Simulation summary

- V_O carrying 2 extra H atoms near the amorphous SiO₂/orthorhombic Hf₀.₅Zr₀.₅O₂(100) interface, 1.9 Å into the amorphous SiO2 from interface 1: TASK (remark: one site in one model; the passivant doesn't stay bonded at the defect; the same calculation in HSE06 missed its lab check) CTL (+2/0) relative to the o-Hf₀.₅Zr₀.₅O₂ VBM 2.85 eV, CTL (0/-2) relative to the o-Hf₀.₅Zr₀.₅O₂ VBM 4.32 eV